SrHgSn (P6_3mc) / PBEsol with spin–orbit coupling / ħω_max: 19 meV
GaAl3As4 (P-43m), conduction-band electrons / PBEsol on HSE06 bands / ħω_max: 48 meV
Sc4Ir7Si6 (Im-3m) / r²SCAN / ħω_max: 50 meV
Ba2Sb (I4/mmm) / PBEsol with spin–orbit coupling / ħω_max: 14 meV
Ta2Nb3Mo2 (R-3m) / PBEsol with spin–orbit coupling / ħω_max: 29 meV
Ba3Ga4Si2 (C2/m) / r²SCAN / ħω_max: 40 meV
LaCoGe3 (I4mm) / r²SCAN / ħω_max: 35 meV
Hf3C2N (P-3m1) / PBEsol with spin–orbit coupling / ħω_max: 86 meV
Hf (P6_3/mmc) / PBEsol with spin–orbit coupling / ħω_max: 16 meV
Ba3Nb2O7 (I4/mmm) / r²SCAN / ħω_max: 83 meV
Nb4CoP (P4/mcc) / r²SCAN / ħω_max: 43 meV
Nb2Ge (I4/mcm) / r²SCAN / ħω_max: 37 meV